When interstitial Ni in alpha-germanium selenide (Pnma) is calculated with r2SCAN+rVV10, the distance from the Ni atom to its nearest neighbour, Ge (charge +1) is 2.27 Å and the distance from the Ni atom to its nearest neighbour, Ge (charge 0) is 2.27 Å.

We ran r2SCAN+rVV10 on Sc_Mo point defect in suspended monolayer 2H-MoS2 (remark: a lower bound, as the guest's own compounds aren't counted; not checked against measurements) and found that its formation energy when neutral (Mo-rich, with Sc from hcp Sc) is 0.33 eV and its formation energy when neutral (S-rich, with Sc from hcp Sc) is -2.45 eV.